DFT results

We ran r2SCAN meta-GGA on Y2C3N6 [C2/m] and found that its mean distance from Y to its 7 nearest neighbours is 2.429 Å.